Calculated properties

DD-PBE0 on HSE06 geometries gives a substitutional iridium impurity at the gallium site (Ir_Ga) in monoclinic ZnGaInO4 (P2/m) (Ga and Zn ordered in rows, charge +3, spin 1/2, about Cs symmetry) a total net spin on gallium atoms of 0.00 electrons, a total net spin on indium atoms of 0.00 electrons, a total net spin on iridium atoms of 0.51 electrons, a total net spin on oxygen atoms of 0.48 electrons and a total net spin on zinc atoms of 0.01 electrons.